DFT results

Task: estimate the r²SCAN result for Ta7W (Cmmm) (-1% uniaxial strain along [100]).
Answer: volume per atom 17.8 Å³/atom

Q: What does r²SCAN give for TaZn3 (P-6m2)?
A: The volume per atom is 15.5 Å³/atom.

Task: estimate the r²SCAN result for Bi2Ir2O7 (Fd-3m) (-1.6% uniaxial strain along [111]).
Answer: volume per atom 12.6 Å³/atom

Task: estimate the r²SCAN+D3(BJ) result for ZrSn2S4Se2 (C2/m) ((001) biaxial strain, ε = +1.5%).
Answer: volume per atom 24.5 Å³/atom